r²SCAN on r²SCAN+rVV10 geometries predicts that a freestanding anatase (I41/amd) TiO2 (112) slab with 6 cation layers (2 H2O adsorbed on each surface per 29 Å² cell) (remark: not checked against measurements; these methods wrongly put other TiO2 phases below rutile) has a relative energy (bulk P42/mnm rutile plus free H2O at 0 K taken as zero) of -138.3 meV per cation and an energy of the bulk counterpart above bulk rutile (P42/mnm) of -42.5 meV per cation.